DFT results

Task: estimate the PBE result for Ga5PAs4 (I-4) (-0.75% biaxial strain in the (001) plane).
Answer: strain normal to the (001) plane 0.625 %

Q: What does HSE06 give for a sheet of PbSiAs2?
A: The computed smallest direct gap is 1.026 eV.